Calculated properties

Ti$_2$PdIrSiGe (Pm), 1 + 1 superlattice by HSE → density of states within about 0.4 eV of the Fermi level 0.460 states/eV per atom
V-Zn-Al compound VZnAl$_2$ (I$\bar{4}$m2) by WC → density of states within about 0.4 eV of the Fermi level 0.593 states/eV per atom
barium strontium indium phosphide BaSr$_3$In$_4$P$_4$ (I4mm) by DFT-LDA → density of states within about 0.4 eV of the Fermi level 0.287 states/eV per atom
MgZnSi (P42/mmc), 1 + 1 superlattice by OFR2 → density of states within about 0.4 eV of the Fermi level 0.183 states/eV per atom
Au-In compound AuIn (Pnma) by GGA-PBEsol → density of states within about 0.4 eV of the Fermi level 0.305 states/eV per atom
hafnium ruthenium germanide HfRuGe (Pnma) by optB86b-vdW → density of states within about 0.4 eV of the Fermi level 0.443 states/eV per atom
TaMoCu3Ni3 (P3m1), 2 + 2 superlattice by MS-B86bl → density of states within about 0.4 eV of the Fermi level 0.961 states/eV per atom
SrCuP (P-6m2) by r²SCAN → density of states within about 0.4 eV of the Fermi level 0.212 states/eV per atom, shear modulus (Hill average) 49.46 GPa, Young's modulus (Hill average) 120.8 GPa, elastic constant C11 163.1 GPa, elastic constant C12 41.97 GPa, elastic constant C13 31.29 GPa